{"formula": "hydroxyl-covered monoclinic HfO2(001) with a bridging OH density of 7.6 × 10¹⁴ cm⁻²", "case": "surface Hf atom (bonded to 6 O, and to N of the adsorbate; 1.0 Å below the adsorbate-free surface's top heavy atom) beside reacted HfCp(NMe2)3 (turned into C11H24HfN3 (with H from the slab, on Hf and O)), 0.95 nm⁻² coverage", "xc": "r2SCAN ΔSCF on r2SCAN+rVV10 geometries", "remark": "its lab check passed, but had no case like this; its calibration, in a metal, may not carry over; other products may be lower; less sure for a transition metal in a compound", "BE(Hf 4f7/2) relative to E_vac of the surface prior to adsorption (single-line experimental calibration) [eV]": 21.59}
{"formula": "pristine CoSi2(111) terminated by a complete Si–Co–Si triple layer", "case": "Hf atom (bonded to 4 I, and to Co and 3 Si of the surface) of intact adsorbed HfI4, 0.91 nm⁻² coverage", "xc": "PBEsol ΔSCF on r2SCAN+rVV10 geometries", "remark": "its lab check passed, but had no case like this; its calibration, in a metal, may not carry over; at best metastable, as a reacted form is lower; less sure for a transition metal in a compound", "EB(Hf 4f7/2) (EF = 0, calibrated to one experimental line) [eV]": 15.66}
{"formula": "amorphous Si2N2O surface with NH2, OH and NH densities of 1.7, 3.4 and 3.4 nm⁻², respectively", "case": "Hf atom (bonded to 4 I, and to O of the surface) of intact adsorbed HfI4, 0.85 nm⁻² coverage", "xc": "HSE06 ΔSCF on r2SCAN+rVV10 geometries", "remark": "its lab check passed, but had no case like this; one small patch, and a learned potential made the glass; the surface is metastable, as it has a lower form; its calibration, in a metal, may not carry over; a bond of the surface opens; less sure for a transition metal in a compound", "BE(Hf 4f7/2) relative to E_vac of the surface prior to adsorption (single-line experimental calibration) [eV]": 21.12}